First-principles data

[HSE06 hybrid DFT] CuTi8O10(O2)(SO4)7 in P1: theoretical lowest direct bandgap = 1.84 eV
[r2SCAN+rVV10] Sc2BaF8 in C2, #5: K0 = 46 GPa
[r2SCAN meta-GGA] SmMgIn in P-62m, (11-21) surface: E_surf = 1.1 J/m²
[a search for hops corrected in HSE06 (with a learned potential, which alone relaxed some or all structures)] Mg3TiO2(BO3)2 in Pmc21: HSE06-calculated migration energy Em of H_i along the easiest route = 0.079 eV
[r2SCAN+rVV10] In6Se7 in P21/m: density = 6.16 g/cc, ΔE vs. competing phases = 16 meV/atom, atomisation energy per atom = 3.32 eV atom⁻¹, total density of states (TDOS) at EF = 0.00 per eV per atom
[r2SCAN meta-GGA] NiFe4 in I4/m, #87: rigidity modulus = 75 GPa, Young's modulus E = 198 GPa
[r2SCAN meta-GGA] Zr5Co4Ni in C2/m: net magnetization = 0.0 μB per atom
[r2SCAN meta-GGA] Mg2LiIO6 in R3, #146: ΔHf = -1.8 eV atom⁻¹